Computed values

Pb2CdTe3 in Immm, (001) surface plane, film 19.9 angstroms in thickness by SCAN+rVV10 => conduction band minimum below the vacuum level 4.36 eV
Rb2CuAuCl6 in I4/mmm, neutral chlorine antisite on the gold site (Cl_{Au}), 40-atom simulation cell by DFT (LDA) (remark: doubtful: the moment doesn't fit the electron count, so bands are partly filled on this k-mesh) => calculated gap between the highest occupied and lowest unoccupied levels 0.000 eV
XA-type Fe2CoSi, (110) surface plane, film 5.9 angstroms in thickness by DFT-HSE06 (remark: doubtful) => work function 4.63 eV
GeCu2O4 in C2/c, substitutional gold impurity at the copper site (Au_{Cu}), 1 of 8 replaced by r2SCAN+rVV10 (remark: doubtful: the moment doesn't fit the electron count, so bands are partly filled on this k-mesh) => net μ_spin per cell 1.854 Bohr magnetons, highest spin moment of any atom 0.683 Bohr magnetons